{"formula": "aminated (001)-oriented monoclinic HfO₂ with surface densities of 3.8 nm⁻² for bridging NH₂ and 3.8 nm⁻² for bridging OH", "case": "surface Hf atom (bonded to 5 O and N, and to F of the adsorbate; 1.3 Å below the adsorbate-free surface's top heavy atom) beside reacted NF3 (split into F2N (on N) and F (on Hf)), coverage 0.95 × 10¹⁴ cm⁻²", "xc": "HSE06 ΔSCF on r2SCAN+rVV10 geometries", "remark": "its lab check passed, but had no case like this; the surface is metastable, as it has a lower form; its calibration, in a metal, may not carry over; other products may be lower; less sure for a transition metal in a compound", "BE(Hf 4f7/2) relative to E_vac of the surface prior to adsorption (single-line experimental calibration) [eV]": 20.90}